When a (100)-oriented surface of PdNiP [#129] (thickness t = 7.1 Å) is calculated with r²SCAN, the work function Φ is 5.1 eV.
When a (100)-oriented film of LaVO3 (lanthanum vanadite) (thickness ≈ 8 Å) is calculated with HSE (remark: not the ground state; doubtful), the conduction band minimum below the vacuum level is 2.3 eV.
When a (110)-oriented surface of NbRh2Al [#123] (thickness t = 4.1 Å) is calculated with LDA (remark: doubtful: it includes the strain energy of another functional's geometry), the surface energy γ is 2.7 J/m^2.
When HfTa3Si2 [Fmm2] is calculated with PET-OMAD-S (machine-learned potential), the bulk modulus B is 176 GPa.
When a (110)-oriented surface of ZrNiBi [#216] (thickness t = 4.4 Å) is calculated with HSE, the work function Φ is 4.0 eV.
We ran EV93 on a (100)-oriented surface of LaNiGeN [#129] (thickness t = 7.6 Å) and found that its N(E) within ~0.2 eV of E_F is 0.574 states/eV per atom.
We ran r²SCAN on a freestanding sheet of LiSnBr3 and found that its IP is 6.7 eV.
We ran r²SCAN on the (10-10) surface of FrRb2Br3 [P-3m1] (4.3 Å film) and found that its conduction band minimum below the vacuum level is 1.4 eV.
When Hf3ZrS6Se2 [#156] is calculated with r²SCAN+D3(BJ), the lattice parameter along the a axis is 3.669 angstrom and the c-axis lattice parameter is 23.81 angstrom.
When a (100)-oriented surface of TaRuRhGe [#119] (thickness t = 8.0 Å) is calculated with PET-OMat-S (machine-learned potential), the surface energy γ is 2.1 J/m^2.
When Ga substituting for Ge (site 2 of 7) in Sn3Ge7Si6 [#8] (site fraction 1/14) is calculated with TM, the N(E) within ~0.4 eV of E_F is 0.107 states/eV per atom.
When Fe substituting for Ru in Ru2AlSi [#123] (site fraction 1/16) is calculated with GGA-PBEsol, the ΔE_sub is 0.6 eV.